Calculations on a Hf atom (bonded to 4 N) of intact adsorbed Hf(NEtMe)4 on NiSi(010) (clean surface, Pnma indexing, b = shortest axis) (adsorption density 0.44 nm⁻²) with r²SCAN+rVV10 (remark: the thin slab distorts; the surface is metastable, as it has a lower form) yield a shortest Hf–N bond of 2.06 Å, a longest Hf–N bond length of 2.28 Å and a vertical position with respect to the top non-H surface atom prior to adsorption of 2.2 Å. Calculations on a Hf atom (in C9H24HfN3; bonded to 3 N, and to 2 O of the surface) of reacted Hf(NEtMe)4 (split into C9H24HfN3 (on Mo and O) and C3H8N (on Mo)) on Mo(110) with one threefold-site O atom per two top-layer Mo atoms (2×1 periodicity) (adsorption density 0.55 nm⁻²) with r²SCAN+rVV10 (remark: other products may be lower) yield a shortest Hf–N bond of 2.03 Å, a longest Hf–N bond length of 2.18 Å, a shortest Hf–O_surf bond distance of 2.08 Å, a longest Hf–O bond length to the surface of 2.23 Å and a vertical position with respect to the top non-H surface atom prior to adsorption of 1.8 Å.